Simulation summary

1. NaPbYF₆ (P4₂nm): r2SCAN shifted to the HSE06 gap + SOC onset of direct absorption at 1 per μm 6.04 eV, computed onset above band gap 0.00 eV, onset of direct absorption at 10 per μm 6.05 eV, direct absorption at 589 nm 0.00 per μm, efficiency of an ideal solar cell 0.5 μm thick by direct absorption 0.0 %
2. In₂SiClF₅ (I4mm): r2SCAN shifted to the HSE06 gap onset of direct absorption at 1 per μm 4.27 eV, computed onset above band gap 0.42 eV, onset of direct absorption at 10 per μm 4.43 eV, direct absorption at 589 nm 0.00 per μm, efficiency of an ideal solar cell 0.5 μm thick by direct absorption 0.0 %
3. SrCrF₄ (C2/c): r2SCAN+U shifted to the HSE06 gap onset of direct absorption at 1 per μm 4.78 eV, computed onset above band gap 0.37 eV, onset of direct absorption at 10 per μm 9.14 eV, direct absorption at 589 nm 0.00 per μm, efficiency of an ideal solar cell 0.5 μm thick by direct absorption 0.0 %
4. Sr₂CaO₃ (Fddd): r2SCAN shifted to the HSE06 gap onset of direct absorption at 1 per μm 5.03 eV, computed onset above band gap 0.13 eV, onset of direct absorption at 10 per μm 5.34 eV, direct absorption at 589 nm 0.00 per μm, efficiency of an ideal solar cell 0.5 μm thick by direct absorption 0.0 %
5. CsLiSi₂O₅ (P2₁): r2SCAN shifted to the HSE06 gap onset of direct absorption at 1 per μm 7.06 eV, computed onset above band gap 0.40 eV, onset of direct absorption at 10 per μm 8.44 eV, direct absorption at 589 nm 0.00 per μm, efficiency of an ideal solar cell 0.5 μm thick by direct absorption 0.0 %
6. RhNb3(PO4)6 (R3): r2SCAN shifted to the HSE06 gap onset of direct absorption at 1 per μm 3.37 eV, computed onset above band gap 0.02 eV, onset of direct absorption at 10 per μm 3.52 eV, direct absorption at 589 nm 0.00 per μm, efficiency of an ideal solar cell 0.5 μm thick by direct absorption 1.9 %
7. Y₄Hf₃O₁₂ (P-1): r2SCAN shifted to the HSE06 gap onset of direct absorption at 1 per μm 6.20 eV, computed onset above band gap 0.08 eV, onset of direct absorption at 10 per μm 6.73 eV, direct absorption at 589 nm 0.00 per μm, efficiency of an ideal solar cell 0.5 μm thick by direct absorption 0.0 %
8. Cs₃PaCl₈ (I-42m): r2SCAN+rVV10 shifted to the HSE06 gap onset of direct absorption at 1 per μm 3.20 eV, computed onset above band gap 0.07 eV, onset of direct absorption at 10 per μm 3.72 eV, direct absorption at 589 nm 0.00 per μm, efficiency of an ideal solar cell 0.5 μm thick by direct absorption 2.9 %
9. Li₂Pb₂WO₆ (P-3): r2SCAN+rVV10 shifted to the HSE06 gap onset of direct absorption at 1 per μm 3.79 eV, computed onset above band gap 0.92 eV, onset of direct absorption at 10 per μm 4.09 eV, direct absorption at 589 nm 0.00 per μm, efficiency of an ideal solar cell 0.5 μm thick by direct absorption 0.2 %
10. Li₄AsF (Cmc2₁): r2SCAN shifted to the HSE06 gap onset of direct absorption at 1 per μm 3.36 eV, computed onset above band gap 0.77 eV, onset of direct absorption at 10 per μm 3.63 eV, direct absorption at 589 nm 0.00 per μm, efficiency of an ideal solar cell 0.5 μm thick by direct absorption 2.3 %
11. Ca₃EuI₈ (R-3m): r2SCAN+rVV10 shifted to the HSE06 gap onset of direct absorption at 1 per μm 3.31 eV, computed onset above band gap 0.07 eV, onset of direct absorption at 10 per μm 6.70 eV, direct absorption at 589 nm 0.00 per μm, efficiency of an ideal solar cell 0.5 μm thick by direct absorption 2.1 %
12. Na₃NdAc₂Se₆ (C2/m): r2SCAN+rVV10 shifted to the HSE06 gap (remark: 4f levels left out) onset of direct absorption at 1 per μm 3.38 eV, computed onset above band gap 0.53 eV, onset of direct absorption at 10 per μm 3.48 eV, direct absorption at 589 nm 0.00 per μm, efficiency of an ideal solar cell 0.5 μm thick by direct absorption 1.9 %
13. Cs₂Sb₂B₂O₇ (P-3m1): r2SCAN shifted to the HSE06 gap onset of direct absorption at 1 per μm 4.43 eV, computed onset above band gap 0.24 eV, onset of direct absorption at 10 per μm 4.52 eV, direct absorption at 589 nm 0.00 per μm, efficiency of an ideal solar cell 0.5 μm thick by direct absorption 0.0 %
14. Zr₂Te₄O₁₁Cl₂ (P-1): r2SCAN+rVV10 shifted to the HSE06 gap onset of direct absorption at 1 per μm 4.42 eV, computed onset above band gap 0.23 eV, onset of direct absorption at 10 per μm 4.57 eV, direct absorption at 589 nm 0.00 per μm, efficiency of an ideal solar cell 0.5 μm thick by direct absorption 0.0 %
15. RbMgInCl6 (P312): r2SCAN+rVV10 shifted to the HSE06 gap onset of direct absorption at 1 per μm 5.38 eV, computed onset above band gap 0.05 eV, onset of direct absorption at 10 per μm 5.70 eV, direct absorption at 589 nm 0.00 per μm, efficiency of an ideal solar cell 0.5 μm thick by direct absorption 0.0 %
16. ordered RbSr₀.₅Ca₀.₅F₃ (P2₁/c): r2SCAN shifted to the HSE06 gap onset of direct absorption at 1 per μm 8.63 eV, computed onset above band gap 0.08 eV, onset of direct absorption at 10 per μm 9.42 eV, direct absorption at 589 nm 0.00 per μm, efficiency of an ideal solar cell 0.5 μm thick by direct absorption 0.0 %